{"formula": "diffusion of the interstitial O along the coincidence interface of tetragonal WSi2(110) with Ta-terminated WC-type TaN(0001)", "case": "matched at 4:9 surface cells, rotated by 0.2°, TaN strained by 3.1% and 2.3%", "xc": "RPBE", "remark": "the same calculation in r2SCAN missed its lab check; an idealized interface", "energy change on moving the defect from bulk WSi₂ to the boundary (negative if energetically favourable) [eV]": -3.93}